Computed values

r2SCAN+rVV10 predicts that the band of the bend of CH bonded to two C and Hf (the 2nd highest in wavenumber of 5 such; 3 modes per cell) at the reacting site after the step N-H* + Hf(MeCp)2Me(OMe) → N-Hf(MeCp)2(OMe)* + CH4 on β-phase Si3N4 (0001) surface with areal densities of 6.0 NH2/nm² and 6.0 NH/nm² (1.5 nm² cell) (remark: such values missed their lab check in r2SCAN+rVV10; the product may have lower forms) has a harmonic wavenumber of the lowest mode in the band of 1252 1/cm and a maximum harmonic wavenumber among the band's modes of 1272 1/cm.
harmonic transition-state theory on RPBE//rev-vdW-DF2 gives the reaction Rh(EtCp)(cod)* + O* → Rh(cyclo[CH2CH2CHCHCH2CHCHCH])(EtCp)* + OH* on Rh(211) (cod: 1,5-cyclooctadiene) a log10 of the forward rate coefficient in s⁻¹ per surface site at 200 °C, for unit coverages of the reactants of 5.0, a log10 of the forward rate coefficient in s⁻¹ per surface site at 300 °C, for unit coverages of the reactants of 6.5, a log10 of the forward rate coefficient in s⁻¹ per surface site at 400 °C, for unit coverages of the reactants of 7.6 and a common logarithm of the rate constant of the back reaction in s⁻¹ per site, at 300 °C and unit coverages of -2.5.
r2SCAN+rVV10//rev-vdW-DF2 predicts that the reaction NH3* → NH2* + H* on Ru(0001) precovered with 1.3 dmbd per nm² (1.59 nm² cell, dmbd: 2,3-dimethylbutadiene) (remark: the same calculation in rev-vdW-DF2 missed its lab check on clean surfaces' barriers; the clean surface's cell may differ in width) has a transition-state energy relative to that on the clean surface, both referenced to the gas phase of 0.21 eV.
r2SCAN meta-GGA predicts that C14 HfOs2 (r2SCAN structure) has a ⟨vF⟩ of 2.85 ×10⁵ m/s.
HSE06 hybrid DFT gives interstitial Ag in alpha-quartz SiO2 [P3221] (charge +2, spin 1/2, about C2 symmetry, nucleus: Si with 4 O at 1.59 to 1.66 Å, 3.36 Å from the atom with the most spin, mean of 2 alike) (remark: the isotropic part lacks core polarization) an eigenvalue of A(²⁹Si) closest to zero of 1.89 MHz, a middle principal silicon-29 HFC value by magnitude of 2.57 MHz and a largest-magnitude principal value of the ²⁹Si hyperfine tensor of 2.82 MHz.
r2SCAN meta-GGA predicts that interstitial H in CuAl2 [I4/mcm] (most stable site, H next to 2 Al) has a lowest of the three local vibrational mode energies of H (host atoms fixed) of 37 meV, a H vibrational energy ħω (middle of three modes, frozen host lattice) of 60 meV and a highest vibrational mode energy ħω of H (host atoms fixed) of 265 meV.
r2SCAN meta-GGA gives GaAs (F-43m) at a substitutional Si doping level of 8.1×10²⁰ cm⁻³ (Ga-site dopant fraction x = 3.7%) (periodic array of neutral dopants, at the undoped r2SCAN lattice, no spin-orbit coupling) (remark: not checked against measurements; the sampled k-points may miss some valleys) an electron Fermi energy referenced to the conduction band edge of 0.780 eV.
r2SCAN with semicore states predicts that an O atom (bonded to 2 In and 2 Zn at 1.86 to 2.22 Å) in amorphous phase of InGaZnO4 (3 K/ps quench) (defect-free, quenched sample 2) (remark: such values missed their lab check; a learned potential made the glass) has a C_Q (e²qQ/h) of ¹⁷O of -2.38 MHz.
HSE06 on r2SCAN geometries predicts that Sb-doped 3C-SiC (F-43m, 7.6×10²⁰ cm⁻³, 1.56% of Si sites substituted) (periodic array of neutral dopants, at the undoped r2SCAN lattice, no spin-orbit coupling) (remark: not checked against measurements) has an EF relative to the CB edge (undoped host, equal number of excess electrons, jellium countercharge) of 0.436 eV.
PBE0-D3(BJ)//ωB97X-D3(BJ) predicts that the gas-phase dissociative ionization e⁻ + SiH2(NH2) → SiH(NH2) + H⁺ + 2 e⁻ (remark: not checked against measurements) has a thermodynamic threshold (T = 0 K) of 15.89 eV.
HSE06 (relaxed in HSE06) + transition-state theory with r2SCAN prefactors gives interstitial H in amorphous In-Ga-Zn oxide (In:Ga:Zn = 1:1:4) (mean over sites) (remark: a learned potential made the glass; not checked against measurements; in r2SCAN it would probably ionise first at some sites) a log10 of the hop rate (s⁻¹) for the lowest-barrier H jump between metal atoms, charge state -1, 100 °C of 3.4, a log10 of the hop rate (s⁻¹) for the lowest-barrier H jump between metal atoms, charge state -1, 250 °C of 6.1 and a log10 of the hop rate (s⁻¹) for the lowest-barrier H jump between metal atoms, charge state -1, 400 °C of 7.6.
detailed balance with unit sticking on rev-vdW-DF2 predicts that SiF4(ads) on Mo3Si(110) with Si termination (remark: this method missed its lab check on binding energies) has a log10(k_des/s⁻¹) at 200 °C of 13.1, a log10(k_des/s⁻¹) at 300 °C of 13.2 and a log10(k_des/s⁻¹) at 400 °C of 13.4.
DFT-LDA predicts that t-HfO2 (space group P42/nmc) with 6.25% Mo on the cation sublattice and 3.12% compensating cation vacancies per cation site (stress-free, one quasi-random Hf29Mo2O64 cell) (remark: the same calculation in r2SCAN+rVV10 missed its lab check; the tetragonal cell is distorted, and is tetragonal only on average) has an energy relative to the polar orthorhombic Pca2_1 phase of 28.6 meV per formula unit.
r2SCAN on r2SCAN+rVV10 geometries predicts that a surface Ru atom (bonded to H, 6 Al and 4 Ru, and to C and N of the adsorbate; 0.2 Å above the adsorbate-free surface's top heavy atom) beside reacted Ta(NMe2)5 (split into C8H24N4Ta (on Al and Ru), C2H5N (on Al and Ru) and H (on Ru)) on clean RuAl(110) (coverage 1.00 per nm²) (remark: other products may be lower) has a ground-state QTAIM charge of Ru of -1.01 e and a Ru Bader charge (core-hole state, incl. hole charge) of -1.05 e.
r2SCAN+rVV10 predicts that reconstructed hydroxylated hexagonal La2O3(0001) (OH-terminated) with 10.0 OH/nm² replaced by Cl (1.20 nm² cell) (remark: a rebuilt layer, which a real surface needn't reach) has a ⟨q_Bader⟩ before modification, lifted surface La bonded to 4 added Cl of 2.14 e, an average Bader charge after modification on lifted surface La bonded to 4 added Cl of 2.11 e, an average length of the intact La–O back bonds before surface modification (lifted surface La bonded to 4 added Cl) of 2.552 Å and a ⟨d(La–O)⟩ after modification (unbroken back bonds, lifted surface La bound to 4 added Cl) of 2.281 Å.
scalar-relativistic PBE0 gives an isolated neutral Ni–Lu atom pair (lowest electronic state found, classical scattering by the repulsive part of the potential, by centre-of-mass energy) (remark: not checked against measurements) a MTCS at 100 eV of 3.92 Å², a MTCS at 300 eV of 2.59 Å², a MTCS at 1000 eV of 1.53 Å² and a MTCS at 3000 eV of 0.858 Å².
a collision-limit estimate on r2SCAN-D4//PBE0-D3(BJ) predicts that the gas-phase reaction Ir(Me-amd)(cod) → Ir(cod) + Me-amd (Me-amd: N,N'-dimethylacetamidinato, cod: 1,5-cyclooctadiene) (remark: not checked against measurements) has an upper bound on log10(k∞/s⁻¹) at 200 °C of -28.5, an upper bound on log10(k∞/s⁻¹) at 300 °C of -19.9 and an upper bound on log10(k∞/s⁻¹) at 400 °C of -13.8.
scalar-relativistic r2SCAN gives an isolated neutral Co–Sn atom pair (lowest electronic state found) a highest occupied molecular orbital energy at a separation of 2.2 Å of -4.86 eV.
PBEsol on r2SCAN+rVV10 geometries gives a shorted capacitor of wurtzite GaN (0001) between B-ended TiB2(0001) electrodes (8 cation planes thick, AlB2-type TiB2 strained to fit the film, abrupt single-domain model) (remark: the same calculation in HSE06 missed its lab check; the electrode is strained by up to 5.2%; carriers spilled into the film in r2SCAN+rVV10, so barriers and fields reflect a pinned band edge, not the interface; in GaN, electron barriers came out too high and hole barriers too low) an electron barrier height for polarization directed away from the interface of -0.23 eV, an electron Schottky barrier height with polarization pointing toward the interface of 1.10 eV, a hole SBH at the interface on the tail side of the polarization vector of 2.10 eV and a hole barrier height for polarization directed toward the interface of 0.77 eV.
PBE0-D3(BJ)//ωB97X-D3(BJ) predicts that dissociative ionization of gaseous Hf(NH3) to Hf + NH3⁺ + 2 e⁻ by electron impact (remark: not checked against measurements; an atom's spin-orbit lowering may be too small) has a thermodynamic threshold (T = 0 K) of 10.68 eV.
HISS predicts that the Cl-for-O substitution in amorphous Ga-Zn oxide with 1 Ga to every 1 Zn (at an O site originally bonded to Ga at 1.79 Å, Zn at 1.90 Å, Zn at 1.95 Å, Fermi level at the conduction band minimum, against ½Cl2 and ½O2) (remark: a learned potential made the glass; not checked against measurements; one site in one model) has an E_f (q = +1) of 2.74 eV.
r2SCAN-D4//ωB97X-D3(BJ) gives the gas-phase dissociation IrMeF → IrF + CH3 (remark: not checked against measurements; includes a large, rough spin-orbit shift; a ground state's spin is unsure) a BDE at 0 K of 2.78 eV.
HSE06 (partly with r2SCAN force constants) + T-matrix and Boltzmann transport predicts that a Sn_Ga center in wurtzite GaN (charge +1, no free-carrier scattering, 1e20 defects/cm³, averaged over directions) (remark: the same calculation in r2SCAN missed its lab check on dopants that give free carriers) has a κL (300 K, defect mass perturbation only) of 168 W/(m·K).
rev-vdW-DF2 gives the reaction Al(C2H5)2(Cp)* → Al(C2H5)(Cp)* + C2H5* on Al/Ir-terminated IrAl(110) (remark: this method missed its lab check) a forward barrier Ea,fwd, referenced to the adsorbed reactant of 0.49 eV and an apparent activation energy relative to the gas-phase reactant of -2.81 eV.